DFT results

Formula; Symmetry; System; Method; Remark; Result
Zn2Ti3O8; C2/m, no. 12; p-type transport; r²SCAN + spin-orbit coupling; -; "600 K Seebeck coefficient when doped to 1e+18 carriers per cubic centimeter 779 uV/K; 600 K Seebeck coefficient when doped to 1e+19 carriers per cubic centimeter 580 uV/K; 600 K Seebeck coefficient when doped to 1e+20 carriers per cubic centimeter 383 uV/K; 600 K Seebeck coefficient when doped to 1e+21 carriers per cubic centimeter 190 uV/K"
KSbB2O6; Cc, no. 9; conduction electrons; HSE06 + spin-orbit coupling; -; "largest ratio of power factor to scattering time at 300 K 3.3 ×10¹⁰ W/(m K² s); largest ratio of power factor to scattering time at 600 K 9.1 ×10¹⁰ W/(m K² s); largest ratio of power factor to scattering time at 900 K 16 ×10¹⁰ W/(m K² s)"
FeCr2SeS3; Cm; -; r²SCAN+U and HSE06; -; low-frequency dielectric constant 13.6
YAg2Si2; I4/mmm, no. 139; -; r2SCAN; -; high-energy cut-off of the phonon spectrum 61 meV
Cd2Sn2SbP3; C2, no. 5; p-type transport; HSE06 + spin-orbit coupling; -; "600 K Seebeck coefficient when doped to 1e+18 carriers per cubic centimeter 562 uV/K; 600 K Seebeck coefficient when doped to 1e+19 carriers per cubic centimeter 368 uV/K; 600 K Seebeck coefficient when doped to 1e+20 carriers per cubic centimeter 197 uV/K; 600 K Seebeck coefficient when doped to 1e+21 carriers per cubic centimeter 84 uV/K"
CaCrF5; C2/c, no. 15; -; r²SCAN+U and HSE06; -; low-frequency dielectric constant 5.5
half-Heusler FeZrTe; -; conduction electrons; r²SCAN + spin-orbit coupling; The undoped crystal's own electrons and holes change the coefficient by 10 μV/K or more up to 10¹⁸ per cm³ at 900 K, and the second set's often at heavier doping and lower temperature too. Those values hang on the gap, and on giving electrons and holes the same relaxation time. r2SCAN usually makes a gap too narrow. HSE06 gives these bands a gap of 1.77 eV; "largest ratio of power factor to scattering time at 300 K 46 ×10¹⁰ W/(m K² s); largest ratio of power factor to scattering time at 600 K 93 ×10¹⁰ W/(m K² s); largest ratio of power factor to scattering time at 900 K 120 ×10¹⁰ W/(m K² s)"
V8C7; P4332, no. 212; -; r2SCAN; -; "vibrational free energy F_vib at T = 50 K 84 meV atom⁻¹; vibrational free energy F_vib at T = 100 K 84 meV atom⁻¹; vibrational free energy F_vib at T = 200 K 79 meV atom⁻¹; vibrational free energy F_vib at T = 298 K 69 meV atom⁻¹; vibrational free energy F_vib at T = 600 K 4 meV atom⁻¹; vibrational free energy F_vib at T = 1000 K -134 meV atom⁻¹"
Ag2GeF6; P21/c, no. 14; -; r2SCAN; -; "one-dimensional rms displacement of Ag atoms at 298 K 0.196 Å; one-dimensional rms displacement of Ge atoms at 298 K 0.164 Å; one-dimensional rms displacement of F atoms at 298 K 0.209 Å"
In2Sn3S7; P21/m, no. 11; -; r2SCAN; -; V/N 23.2 Å^3/atom
Sr2IrPt3Al4; P-4m2, no. 115; -; PBEsol + spin-orbit coupling; -; ρ(300 K) 28.0 micro-ohm cm
HfMoO4; C2/m, no. 12; T = 600 K; r²SCAN+U; -; "κ_lat (a axis) 8.0 W/(m K); lattice thermal conductivity κl in the b direction 9.6 W/(m K); κL along c 16 W/(m K)"
RbPrSe2; R-3m, no. 166; -; r²SCAN+rVV10 and r²SCAN; -; "strongest infrared line wavenumber 121 cm^-1; integrated intensity of the strongest infrared absorption band 691 km/mol; total infrared absorption intensity 838 km/mol; wavenumber of the highest-lying longitudinal polar phonon 198 cm^-1"
delta1-LiZnPO4; -; -; r2SCAN; -; wavenumber of the highest-lying longitudinal polar phonon 1152 cm^-1
AgGaTeS; Cc, no. 9; -; r²SCAN + spin-orbit coupling; The undoped crystal's own electrons and holes change the coefficient by 10 μV/K or more up to 10¹⁸ per cm³ at 900 K, and the second set's often at heavier doping and lower temperature too. Those values hang on the gap, and on giving electrons and holes the same relaxation time. r2SCAN usually makes a gap too narrow. HSE06 gives these bands a gap of 1.58 eV; "carrier concentration n = p in the undoped material at 600 K 4.2e+14 cm^-3; carrier concentration n = p in the undoped material at 900 K 3.4e+16 cm^-3"
MgGe2O5; P-1; at 600 K; r2SCAN; -; "median heat-carrier MFP 14 nm; κ-weighted median phonon speed 3.8 km s⁻¹; median relaxation time of heat-carrying phonons 3.5 ps"